Computed values

hybrid DFT (HSE06) predicts that perovskite dysprosium orthoferrite(001) surface (O-terminated, with 2 O and Dy beneath, from the bulk band edges) (remark: 4f levels left out) has an ionization energy of 6.03 eV.
hybrid DFT (HSE06) predicts that ordered GaSb0.125As0.875(110) surface (space group F-43m, no. 216) (Ga4As4-terminated, with Ga4SbAs3 beneath, from the bulk band edges) has an ionization energy of 5.13 eV.
DFT (r2SCAN) predicts that SrCu2(SeO3)2Cl2(001) surface (space group P2_1, no. 4) (Cu-terminated, with SeO2Cl beneath, from the bulk band edges) has an ionization energy of 6.89 eV.
DFT (r2SCAN) predicts that the (010) surface of Ba4PtTi2O10 (space group Cmce) (ending in BaO over Ti, from the bulk band edges) has an ionization energy of 3.31 eV.
hybrid DFT (HSE06) gives ordered Mg0.5Zn0.5Te(01-18) surface (space group R3m, no. 160) (MgZnTe2-terminated, with MgZnTe2 beneath, from the bulk band edges) an ionization energy of 5.98 eV.
hybrid DFT (HSE06) gives the (100) surface of CdZn3O4 (space group Pmn21) (ending in O over 2 Zn, from the bulk band edges) an ionization energy of 7.22 eV.
hybrid DFT (HSE06) predicts that Y2Zr8O19(001) surface (space group P-4m2, no. 115) (O-terminated, with Zr, O, O and Y beneath, from the bulk band edges) has an ionization energy of 8.53 eV.
hybrid DFT (HSE06) gives Y2NiAlO6(010) surface (space group P2_1/c, no. 14) (O-terminated, with O and Y beneath, from the bulk band edges) an ionization energy of 7.17 eV.